According to r2SCAN, MgS (magnesium sulfide) (R3m) (at T = 300 K) has a lattice contribution to the thermal conductivity along a within one grain of size 100 nm of 18 W/m-K, an intragrain lattice thermal conductivity along b for a grain size of 100 nm of 18 W/m-K and a c-axis κ_ph within one 100 nm crystallite of 13 W/m-K.
At the r2SCAN+rVV10 level, Mo2TeSe3 (P3m1) (at T = 300 K) shows a lattice contribution to the thermal conductivity along a within one grain of size 100 nm of 17 W/m-K, an intragrain lattice thermal conductivity along b for a grain size of 100 nm of 17 W/m-K and a c-axis κ_ph within one 100 nm crystallite of 0.48 W/m-K.
According to r2SCAN, PdNb2O6 (palladium niobium oxide) (C2/c) (at T = 300 K) has a lattice contribution to the thermal conductivity along a within one grain of size 100 nm of 2.8 W/m-K, an intragrain lattice thermal conductivity along b for a grain size of 100 nm of 3.1 W/m-K and a c-axis κ_ph within one 100 nm crystallite of 6.4 W/m-K.
According to r2SCAN+U, Ni3VO4(AsO4) (C2/m) (at T = 300 K) has a lattice contribution to the thermal conductivity along a within one grain of size 100 nm of 5.8 W/m-K, an intragrain lattice thermal conductivity along b for a grain size of 100 nm of 7.4 W/m-K and a c-axis κ_ph within one 100 nm crystallite of 7.4 W/m-K.
According to r2SCAN, Ba2CuIrO6 (barium copper iridium oxide) (I4/m) (at T = 300 K) has a lattice contribution to the thermal conductivity along a within one grain of size 100 nm of 3.0 W/m-K, an intragrain lattice thermal conductivity along b for a grain size of 100 nm of 3.0 W/m-K and a c-axis κ_ph within one 100 nm crystallite of 1.9 W/m-K.
At the r2SCAN level, Zn4Ta2O9 (P-3c1) (at 300 K) shows a lattice contribution to the thermal conductivity along a within one grain of size 100 nm of 2.3 W/m-K, an intragrain lattice thermal conductivity along b for a grain size of 100 nm of 2.3 W/m-K and a c-axis κ_ph within one 100 nm crystallite of 2.4 W/m-K.
At the r2SCAN+U level, MgCrF6 (magnesium chromium fluoride) (R-3) (at T = 600 K) shows a lattice contribution to the thermal conductivity along a within one grain of size 100 nm of 2.7 W/m-K, an intragrain lattice thermal conductivity along b for a grain size of 100 nm of 2.7 W/m-K and a c-axis κ_ph within one 100 nm crystallite of 3.5 W/m-K.
According to r2SCAN+rVV10, SrIn2S4 (Cccm) (at 300 K) has a lattice contribution to the thermal conductivity along a within one grain of size 100 nm of 2.7 W/m-K, an intragrain lattice thermal conductivity along b for a grain size of 100 nm of 1.3 W/m-K and a c-axis κ_ph within one 100 nm crystallite of 1.4 W/m-K.
According to r2SCAN, NZP-type BaTi4(PO4)6 (at T = 600 K) has a lattice contribution to the thermal conductivity along a within one grain of size 100 nm of 1.3 W/m-K, an intragrain lattice thermal conductivity along b for a grain size of 100 nm of 1.3 W/m-K and a c-axis κ_ph within one 100 nm crystallite of 1.5 W/m-K.
At the r2SCAN level, Ba2Cu3O5 (Cmmm) (at 600 K) shows a lattice contribution to the thermal conductivity along a within one grain of size 100 nm of 2.9 W/m-K, an intragrain lattice thermal conductivity along b for a grain size of 100 nm of 2.0 W/m-K and a c-axis κ_ph within one 100 nm crystallite of 1.3 W/m-K.
According to r2SCAN+U, NiSbAsO6 (P-31c) (at T = 300 K) has a lattice contribution to the thermal conductivity along a within one grain of size 100 nm of 8.8 W/m-K, an intragrain lattice thermal conductivity along b for a grain size of 100 nm of 8.8 W/m-K and a c-axis κ_ph within one 100 nm crystallite of 5.3 W/m-K.
According to r2SCAN+U, Ca3NiMnO6 (calcium nickel manganese oxide) (R-3c) (at T = 300 K) has a lattice contribution to the thermal conductivity along a within one grain of size 100 nm of 3.1 W/m-K, an intragrain lattice thermal conductivity along b for a grain size of 100 nm of 3.1 W/m-K and a c-axis κ_ph within one 100 nm crystallite of 4.9 W/m-K.
At the r2SCAN+rVV10 level, CsYbSe2 (P63/mmc) (at 300 K) shows a lattice contribution to the thermal conductivity along a within one grain of size 100 nm of 2.3 W/m-K, an intragrain lattice thermal conductivity along b for a grain size of 100 nm of 2.3 W/m-K and a c-axis κ_ph within one 100 nm crystallite of 1.4 W/m-K.
According to r2SCAN, Hf2N2Se (P63/mmc) (at 600 K) has a lattice contribution to the thermal conductivity along a within one grain of size 100 nm of 7.6 W/m-K, an intragrain lattice thermal conductivity along b for a grain size of 100 nm of 7.6 W/m-K and a c-axis κ_ph within one 100 nm crystallite of 3.1 W/m-K.
According to r2SCAN, SmSF (P4/nmm) (at 600 K) has a lattice contribution to the thermal conductivity along a within one grain of size 100 nm of 2.3 W/m-K, an intragrain lattice thermal conductivity along b for a grain size of 100 nm of 2.3 W/m-K and a c-axis κ_ph within one 100 nm crystallite of 1.9 W/m-K.
At the r2SCAN level, VP4 (vanadium phosphide) (C2/c) (at T = 600 K) shows a lattice contribution to the thermal conductivity along a within one grain of size 100 nm of 11 W/m-K, an intragrain lattice thermal conductivity along b for a grain size of 100 nm of 5.3 W/m-K and a c-axis κ_ph within one 100 nm crystallite of 7.7 W/m-K.
According to r2SCAN, Sr2AgF8 (Immm) (at 300 K) has a lattice contribution to the thermal conductivity along a within one grain of size 100 nm of 1.5 W/m-K, an intragrain lattice thermal conductivity along b for a grain size of 100 nm of 1.7 W/m-K and a c-axis κ_ph within one 100 nm crystallite of 1.2 W/m-K.
According to r2SCAN+U, tephroite (Mn2SiO4) (at T = 600 K) has a lattice contribution to the thermal conductivity along a within one grain of size 100 nm of 1.3 W/m-K, an intragrain lattice thermal conductivity along b for a grain size of 100 nm of 2.3 W/m-K and a c-axis κ_ph within one 100 nm crystallite of 2.4 W/m-K.
According to r2SCAN, SrScO(BO3) (Pnma) (at T = 300 K) has a lattice contribution to the thermal conductivity along a within one grain of size 100 nm of 3.0 W/m-K, an intragrain lattice thermal conductivity along b for a grain size of 100 nm of 6.4 W/m-K and a c-axis κ_ph within one 100 nm crystallite of 2.9 W/m-K.
According to r2SCAN, Zn2InPN4 (Pmn21) (at T = 600 K) has a lattice contribution to the thermal conductivity along a within one grain of size 100 nm of 6.0 W/m-K, an intragrain lattice thermal conductivity along b for a grain size of 100 nm of 4.4 W/m-K and a c-axis κ_ph within one 100 nm crystallite of 6.0 W/m-K.
At the r2SCAN level, Ba2Cu2O5 (barium copper oxide) (Pna21) (at T = 600 K) shows a lattice contribution to the thermal conductivity along a within one grain of size 100 nm of 1.2 W/m-K, an intragrain lattice thermal conductivity along b for a grain size of 100 nm of 1.1 W/m-K and a c-axis κ_ph within one 100 nm crystallite of 1.2 W/m-K.
According to r2SCAN+U, MnCO3 (P2/c) (at T = 600 K) has a lattice contribution to the thermal conductivity along a within one grain of size 100 nm of 2.1 W/m-K, an intragrain lattice thermal conductivity along b for a grain size of 100 nm of 1.9 W/m-K and a c-axis κ_ph within one 100 nm crystallite of 1.9 W/m-K.
At the r2SCAN level, Cu3AsSeS3 (Cm) (at T = 300 K) shows a lattice contribution to the thermal conductivity along a within one grain of size 100 nm of 2.2 W/m-K, an intragrain lattice thermal conductivity along b for a grain size of 100 nm of 2.1 W/m-K and a c-axis κ_ph within one 100 nm crystallite of 2.0 W/m-K.
According to r2SCAN, CrVS3 (P21/m) (at 600 K) has a lattice contribution to the thermal conductivity along a within one grain of size 100 nm of 2.6 W/m-K, an intragrain lattice thermal conductivity along b for a grain size of 100 nm of 6.2 W/m-K and a c-axis κ_ph within one 100 nm crystallite of 2.4 W/m-K.